Computed values

[LAK + Landauer transport] fcc Cu Σ9 (114)[1-10] symmetrical tilt grain boundary containing N, interstitial occupancy, solute areal density of 3.69×10¹⁴ cm⁻² (remark: the same calculation in r2SCAN missed its lab check on pure metals' clean boundaries; a lower structure may exist; may not be converged): solute contribution to the specific grain boundary resistance = 0.313 fΩ m², specific resistance = 0.435 fΩ m², mean electron reflection probability = 33.0 %, Landauer conductance per unit area = 0.7576 ×10¹⁵ S/m²